First-principles data

Q: What does HSEsol give for SiGeO$_{4}$ (space group I-4, tetragonal) (applied [100]–[001] shear of +5.4%)?
A: The calculated band gap is 6.69 eV.

Task: estimate the M06-SX result for CH$_{4}$N$_{2}$S (thiourea) (space group P2$_{1}$2$_{1}$2, orthorhombic) (0.5 GPa).
Answer: calculated band gap 4.48 eV

Experiment gives unstrained CdTe (phase not stated) a band gap of 1.5 eV (unstressed).
Task: estimate the DFT (r2SCAN) result for rocksalt cadmium telluride ((110) plane strained biaxially by +1.5%).
Answer: calculated band gap 0.00 eV

Task: estimate the OFR2 result for Zr$_{3}$TiAs$_{4}$ (space group P3m1, trigonal).
Answer: calculated band gap 0.00 eV

Task: estimate the AM05+SOC result for Ti$_{5}$Rh$_{4}$Al (space group P4/mmm, tetragonal).
Answer: calculated band gap 0.00 eV

Q: What does WC give for NbWPd8 (space group P4/m)?
A: The calculated band gap is 0.00 eV.

Task: estimate the optPBE-vdW result for MnGaAl3 (space group Imma).
Answer: calculated band gap 0.00 eV

Task: estimate the HSE06@PBE result for Ba2TlPCl2 (space group P-6m2) (+3% biaxial strain in the (0001) plane).
Answer: calculated band gap 1.08 eV

Experimentally, SiC (P63mc) has a band gap of 2.86 eV (6H, 298 K, indirect).
Q: What does optB88-vdW give for moissanite-6H (silicon carbide)?
A: The calculated band gap is 2.18 eV.

Task: estimate the hybrid DFT (HSE06) result for Mg$_{2}$LaSbO$_{6}$ (space group R3, rhombohedral).
Answer: calculated band gap 4.91 eV

Q: What does hybrid DFT (HSE06) give for Ag2CdSnSe4 (space group Ama2)?
A: The calculated band gap is 0.00 eV.

Task: estimate the vdW-DF-cx result for CaAu$_{2}$GeS$_{2}$Se$_{2}$ (space group C2, monoclinic) ((100) plane strained biaxially by +2.4%).
Answer: calculated band gap 1.06 eV

Q: What does rev-vdW-DF2 give for Au$_{3}$Cu$_{3}$Sn$_{2}$ (space group Pmmm, orthorhombic)?
A: The calculated band gap is 0.00 eV.

Q: What does DD-r²SCANH give for NaLiNb$_{2}$Te$_{4}$ (space group P-3m1, trigonal)?
A: The calculated band gap is 0.85 eV.

Task: estimate the DFT (r2SCAN) result for CsFeI$_{2}$Br (space group C2/m, monoclinic) (collinear up-up-down state).
Answer: calculated band gap 0.37 eV

Q: What does hybrid DFT (HSE06) give for Ti$_{3}$GaN$_{2}$ (space group P6$_{3}$/mmc, hexagonal)?
A: The calculated band gap is 0.00 eV.